First-principles data

Within r2SCAN+rVV10, the reaction Hf(NMe2)4 → Hf(NMe2)3* + NMe2* (Hf(NMe2)4 = tetrakis(dimethylamido)hafnium) on amorphous HfO2 bearing 6.7 fluorine atoms per square nanometer (1.19 nm² of surface per supercell) (remark: this method missed its lab check on barriers; a lower path may exist; one patch of a glass that a learned potential made; the saddle may be that of another motion; the slab has a lower form) is found to have an activation barrier from the adsorbed state of 1.37 eV and a transition-state energy relative to the separated reactants of -1.54 eV.

Within ωB97M-V//r2SCAN+rVV10, the reaction Ru(EtCp)* + H2 → RuH* + EtCpH on amorphous Ta2O5 with 4.7 OH per nm², carrying the product of O-H* + Ru(EtCp)(dmpd) → O-Ru(EtCp)* + Hdmpd (1.27 nm² cell) (remark: not checked against measurements; a structure isn't fully relaxed; one patch of a glass that a learned potential made; the precursor's own reaction is doubtful; the slab has a lower form) is found to have a reaction energy from the separated reactants to the separated products of 3.98 eV.

Within HSE06-D3(BJ)//r2SCAN+rVV10, the reaction MoCl5 → MoCl4* + Cl* at a full inhibitor layer of pyridine (bound by pyridine → C5H4N* + H*; 2.0 per nm²), less one molecule per cell, on amorphous MoO3 with 4.1 OH/nm² (model of the native oxide on Mo) (1.46 nm² of surface per supercell) (remark: not checked against measurements; in the adsorbed product the ligand only bridges to the surface; one patch of a glass that a learned potential made) is found to have a ΔE_r for forming the adsorbed products from the non-interacting reactants of -1.61 eV.

The reaction Si-H* + MoCl5 → Si-Cl* + MoHCl4 at a full inhibitor layer of (dimethylamino)trimethylsilane (bound by SiMe3(NMe2) + H* → SiC3H9* + C2H7N; 3.4 per nm²), less one molecule per cell, on 2×1 reconstruction of Si(100) with one OH and one H coadsorbed on each dimer and OH at the same end of every dimer in a row (1.18 nm² of surface per supercell) was studied in r2SCAN+rVV10 (remark: not checked against measurements), where its ΔE_r for forming the adsorbed products from the non-interacting reactants equals -0.80 eV and its reaction energy from the separated reactants to the separated products equals -0.21 eV.

HfCl4 adsorbed on a full inhibitor layer of phenol (bound by phenol + OH* → C6H5O* + H2O; 4.1 per nm²) on amorphous SiO2 with 4.1 OH per nm² (1.45 nm² cell) was studied in transition-state theory on r2SCAN+rVV10 (remark: not checked against measurements; one patch of a glass that a learned potential made; the slab has a lower form; with estimated vibrations), where its k_B T² d ln k_des/dT for molecular desorption at 250 °C equals 0.44 eV, its log10 of the attempt frequency for molecular desorption in s⁻¹ at 250 °C equals 16.5, its log10 of the molecular desorption rate constant in s⁻¹ at 150 °C equals 11.3, its log10 of the molecular desorption rate constant in s⁻¹ at 250 °C equals 12.3 and its log10 of the molecular desorption rate constant in s⁻¹ at 350 °C equals 12.9.

The reaction Ru(tmm)(CO)3 → Ru(tmm)(CO)2* + CO* (Ru(tmm)(CO)3 = tricarbonyl(trimethylenemethane)ruthenium) at a full inhibitor layer of HCOOH (bound by HCOOH → CHO2* + ½ H2; 6.7 per nm²), less one molecule per cell, on bare Cu(111) (1.48 nm² cell, gas at 10 Pa) was studied in transition-state theory on optB88-vdW//r2SCAN+rVV10 (remark: not checked against measurements; from a constrained structure, not a true saddle; the inhibitors move aside, over an unknown barrier; the top may be a constrained point on the way into the layer; with estimated vibrations), where its decadic logarithm of the rate coefficient in s⁻¹ for reaction out of the adsorbed state at 250 °C equals -0.9.

Within transition-state theory on optB88-vdW//r2SCAN+rVV10, the reaction ZrCp(NMe2)3 → Zr(C5H5)(NMe2)2* + NMe2* (ZrCp(NMe2)3 = (cyclopentadienyl)tris(dimethylamido)zirconium) at a full inhibitor layer of aniline (bound by aniline → C6H6N* + ½ H2; 4.5 per nm²) on bare TiN(100) (1.78 nm² cell, gas at 10 Pa) (remark: not checked against measurements; from a constrained structure, not a true saddle; the inhibitors move aside, over an unknown barrier; with estimated vibrations) is found to have a log10 of the reaction probability at 250 °C of -51.3.

The reaction O-H* + Hf(NMe2)4 → O-Hf(NMe2)3* + HNMe2 (Hf(NMe2)4 = tetrakis(dimethylamido)hafnium) at a full inhibitor layer of (dimethylamino)trimethylsilane (bound by SiMe3(NMe2) + H* → SiC3H9* + C2H7N; 2.8 per nm²), less one molecule per cell, on hydroxylated wurtzite ZnO(0001), with 5.6 bridging OH per nm² (1.44 nm² cell, gas at 10 Pa) was studied in transition-state theory on rev-vdW-DF2//r2SCAN+rVV10 (remark: not checked against measurements; other bonds change too; the polar slab has an unscreened field; with estimated vibrations), where its activation energy for reaction out of the adsorbed state from the Arrhenius equation at 250 °C equals 0.57 eV, its decadic logarithm of the rate coefficient in s⁻¹ for reaction out of the adsorbed state at 250 °C equals 7.6, its log10 k_r (reverse reaction, k_r in s⁻¹) at 250 °C equals 9.5 and its log10 of the reaction probability at 250 °C equals -5.0.

Within transition-state theory on optB88-vdW//r2SCAN+rVV10, the reaction MoF6 → MoF4* + F* + F* at a full inhibitor layer of trimethoxy(propyl)silane (bound by Si(nPr)(OMe)3 → SiC5H13O2* + CH2O* + ½ H2; 2.0 per nm²), less one molecule per cell, on clean Mo(110) (lateral cell area 1.54 nm², under 10 Pa of gas) (remark: not checked against measurements; an upper limit; its electronic state is in doubt; with estimated vibrations) is found to have a log10(net TOF / s⁻¹) at 250 °C, without competing reactions of 4.2, a log10(net TOF / s⁻¹) at 400 °C, without competing reactions of 4.1 and a log10(net TOF / s⁻¹) at 550 °C, without competing reactions of 4.1.

Within transition-state theory on optB88-vdW//r2SCAN+rVV10, the reaction TiI4 → TiI3* + I* at a full inhibitor layer of butanethiol (bound by BuSH → C4H9S* + ½ H2; 5.7 per nm²) on clean Ru(0001) (lateral cell area 1.57 nm², under 10 Pa of gas) (remark: not checked against measurements; from a constrained structure, not a true saddle; its electronic state is in doubt; the inhibitors move aside, over an unknown barrier; the top may be a constrained point on the way into the layer; with estimated vibrations) is found to have a decadic logarithm of the rate coefficient in s⁻¹ for reaction out of the adsorbed state at 400 °C of -20.3.

Within transition-state theory on rev-vdW-DF2//r2SCAN+rVV10, the reaction Ru(EtCp)* + H2 → RuH(EtCp)* + H* (with that H on an atom that held the fragment) on amorphous WO3 with 4.1 OH per nm² (a model of tungsten's native oxide), carrying the product of O-H* + Ru(EtCp)(dmpd) → O-Ru(EtCp)* + Hdmpd (lateral cell area 1.46 nm², under 10 Pa of gas) (remark: not checked against measurements; one patch of a glass that a learned potential made; the adsorbed and transition states count from slightly different forms of the surface; the precursor's own reaction is doubtful; the product can fall back, so it assumes a further step that takes 1 s; the reference surface relaxed to a lower form) is found to have a log10(net TOF / s⁻¹) at 150 °C, without competing reactions of -16.3, a log10(net TOF / s⁻¹) at 250 °C, without competing reactions of -15.2, a log10(net TOF / s⁻¹) at 350 °C, without competing reactions of -14.4 and a log10(net TOF / s⁻¹) at 450 °C, without competing reactions of -13.9.

Tetrakis(dimethylamido)hafnium adsorbed on a full inhibitor layer of butanethiol (bound by BuSH + OH* → C4H9S* + H2O; 5.8 per nm²) on OH-terminated hexagonal La2O3(0001) at a coverage of 10.0 OH nm⁻² (1.20 nm² of surface per supercell) was studied in transition-state theory on r2SCAN+rVV10 (remark: not checked against measurements; the slab has a lower form; the surface has many forms, and lower ones may exist; with estimated vibrations), where its log10 of the molecular desorption rate constant in s⁻¹ at 150 °C equals 12.9.

The reaction Hf(NEtMe)4 → C12H31HfN4* + H* (by C-H scission; Hf(NEtMe)4 = tetrakis(ethylmethylamido)hafnium) at a full inhibitor layer of butanethiol (bound by BuSH → C4H9S* + ½ H2; 6.1 per nm²), less one molecule per cell, on bare W(110) (1.48 nm² cell) was studied in rev-vdW-DF2//r2SCAN+rVV10 (remark: not checked against measurements; the reference layer relaxed to a lower form), where its ΔE_r for forming the adsorbed products from the non-interacting reactants equals 1.61 eV.

The reaction N-H* + Ru(EtCp)2 → N-Ru(EtCp)* + EtCpH (Ru(EtCp)2 = bis(ethylcyclopentadienyl)ruthenium) on amorphous Si3N4 functionalized with fluorine at 4.3 atoms/nm² and NH at 4.3 groups/nm² (1.16 nm² of surface per supercell) was studied in r2SCAN+rVV10 (remark: one patch of a glass that a learned potential made; the slab has a lower form), where its Bader atomic charge of the N atom taking part in the reaction, at the transition state equals -2.05 e, its Bader atomic charge of the H atom taking part in the reaction, at the transition state equals 0.34 e and its Bader atomic charge of the Ru atom taking part in the reaction, at the transition state equals 0.78 e.

Within optB88-vdW//r2SCAN+rVV10, the reaction O-H* + Ru(dmbd)(CO)3 → O-Ru(CO)3(dmbd·H)* (Ru(dmbd)(CO)3 = tricarbonyl(2,3-dimethylbutadiene)ruthenium) on hydroxylated rutile SnO2(110) (4.7 terminal and 4.7 bridging OH per nm²) (1.29 nm² of surface per supercell) (remark: not checked against measurements; other bonds change too; sensitive to the slab's thickness) is found to have a ΔE_r for forming the adsorbed products from the non-interacting reactants of -0.54 eV.

The reaction MoOCl3* + H2 → MoHCl3(OH)* on N-MoOCl3* on AlN(0001) (surface Al terminated by 75% NH2 and 25% NH3), formed by reaction of MoOCl4 with N-H* and elimination of HCl (lateral cell area 1.00 nm², under 10 Pa of gas) was studied in transition-state theory on HSE06-D3(BJ)//r2SCAN+rVV10 (remark: not checked against measurements; the polar slab has an unscreened field; the precursor's own reaction is doubtful; the product can fall back, so it assumes a further step that takes 1 s; with estimated vibrations), where its log10(net TOF / s⁻¹) at 150 °C, without competing reactions equals -20.8, its log10(net TOF / s⁻¹) at 250 °C, without competing reactions equals -16.2, its log10(net TOF / s⁻¹) at 350 °C, without competing reactions equals -13.8 and its log10(net TOF / s⁻¹) at 450 °C, without competing reactions equals -13.4.